Calculated properties

tetragonal ordered Mg₀.₇₅Cd₀.₂₅Te (space group P-4m2, No. 115), point defect Al_Mg, 2f position, fractional coordinates 0.5, 0.5, 0.25, optimal growth conditions for forming this defect by r2SCAN+rVV10 with HSE06 band edges -> formation energy at the VBM for charge state +1 -1.28 eV, formation energy at the VBM for charge state -1 3.76 eV
SnI2 (space group P63mc) by r2SCAN+rVV10 -> single-layer electron affinity 3.67 eV, monolayer thickness between outermost atomic centers 3.74 Å, strain ε of the layer when freed from the bulk 0.0 %, interlayer d-spacing of the bulk 7.05 Å, shortest interlayer contact 4.21 Å
orthorhombic ZnInGaO₄ (indium gallium zinc oxide) (space group Cmcm, No. 63), point defect Mg_In by HSE06 (remark: further charges may be stable) -> acceptor ionization energy (-/0) 0.76 eV, transition level ε(-/0) measured down from the CBM 1.98 eV
orthorhombic SrB₄S₇ (space group Pmn2₁, No. 31), (1 0 0)-oriented surface, terminated by SrS over BS₂, from the bulk band edges by r2SCAN -> IP 4.89 eV
HgGa4As4Se (space group R3m), As vacancy, site 3a at 0 0 0.05, in the growth that favours it most by r2SCAN+rVV10 with HSE06 band edges (remark: further charges may be stable) -> formation energy at the VBM for charge state +1 1.94 eV, formation energy at the VBM for charge state 0 2.25 eV, formation energy at the VBM for charge state -1 2.83 eV, formation energy at the VBM for charge state -2 4.00 eV, formation energy at the VBM for charge state -3 5.55 eV
monoclinic ordered Mg₀.₁₂₅Zn₀.₈₇₅O (space group Cm, No. 8), (0 1 0)-oriented surface, terminated by MgZn₃O₄ over Zn₄O₄, from the bulk band edges by HSE06 -> electron affinity (EA) 3.92 eV
orthorhombic SrYAuSe₃ (space group Pnma, No. 62), point defect V_Se, Wyckoff site 4c, atomic coordinates 0.24, 0.25, 0.34 by HSE06 (remark: further charges may be stable) -> transition level ε(2-/0) measured from the VBM 1.88 eV, transition level ε(2-/0) measured down from the CBM 0.15 eV
monoclinic Ca₃Al₂N₄ (space group C2/c, No. 15), point defect V_Al by r2SCAN with HSE06 band edges -> 0–0 transition energy for electron capture starting from charge state -2 2.26 eV, lattice relaxation energy for electron capture by the -2 charge state 0.72 eV, avg. phonon energy (e⁻ capture at q = -2) 55 meV, HR factor S, lower limit (e⁻ capture, charge state -2) 13.2, classical NMP barrier (e⁻ capture, initial charge state -2) 0.83 eV, emission peak energy for radiative electron capture in charge state -2 1.55 eV
orthorhombic CaCu₂O₃ (space group Pmmn, No. 59), (0 0 1)-oriented surface, terminated by Ca over O, from the bulk band edges by r2SCAN (remark: The ionisation energy lies outside the usual range, so it may be wrong) -> electron affinity (EA) 0.59 eV
orthorhombic Ba₂Sn (space group Pnma, No. 62), point defect Sb_Sn by HSE06 (remark: further charges may be stable) -> transition level ε(0/+) measured from the VBM 0.36 eV, donor ionization energy (0/+) 0.00 eV
tetragonal BaSe₃ (barium triselenide) (space group P-42₁m, No. 113), point defect S_Se, Wyckoff 4e, fractional coordinates (0.19, 0.69, 0.48), defect formation energy minimized over allowed chemical potentials by r2SCAN+rVV10 with HSE06 band edges -> formation energy at the VBM for charge state 0 0.07 eV, formation energy at the VBM for charge state -2 3.92 eV
Pb0.733Sc0.267S (space group Fm-3m), random alloy by r2SCAN+rVV10 (remark: The cell didn't keep the structure that is given, since its atoms moved up to 1.2 Å from their sites and it was strained by 10%, so its values are those of a distorted form) -> average length of the lead–sulfur bonds in this structure 3.13 Å, average length of the scandium–sulfur bonds in this structure 2.65 Å